Simulation summary

According to DFT (r2SCAN), Ga2Te3 (space group P21/m) has a minimum optical phonon frequency ω_min at the Γ point (imaginary modes negative) of -34.67 1/cm. According to DFT (r2SCAN), SnGe3C2 (space group P3m1) (+1.6% biaxial strain in the (0001) plane, other dimensions held) has a minimum optical phonon frequency ω_min at the Γ point (imaginary modes negative) of 73.57 1/cm. According to DFT-PBEsol, MgCdSe2 (space group P4/mmm) has a minimum optical phonon frequency ω_min at the Γ point (imaginary modes negative) of 49.20 1/cm. At the PET-MAD-S 1.6 (machine-learned potential) level, La2Cu2GeSi (space group P4mm) shows a V/N of 21.5 Å3/atom. At the r²SCAN+D3(BJ)-ATM level, V4InZnC2 (space group P-6m2) shows a V/N of 12.4 Å3/atom. According to DFT-PBEsol, Cs2AlH5 (space group P4/mmm) has a formation energy per atom of -0.29 eV/atom. According to DFT (r2SCAN), W2N (space group P63/mmc) (-0.8% biaxial strain in the (0001) plane) has a V/N of 12.0 Å3/atom. According to DFT (r2SCAN), CdSn2As2 (space group R-3m) (+4.5% shear strain between [11-20] and [1-100]) has a DOS within ~0.2 eV of EF of 0.261 states/eV per atom, an E(ε) − E(0) of 4.496 meV per atom and a stress in shear of 1.384 GPa.